Calculated properties

| formula | system | functional | ground-state QTAIM charge of Cu [e] | final-state partial charge on Cu from Bader analysis, including the charge of the core hole [e] |
|---|---|---|---|---|
| pristine copper (111) substrate | surface Cu atom (bonded to 9 Cu, and to O of the adsorbate; 0.1 Å above the adsorbate-free surface's top heavy atom) beside intact adsorbed EtOH, surface coverage 1.14 nm⁻² | r2SCAN on r2SCAN+rVV10 geometries | 0.16 | 0.66 |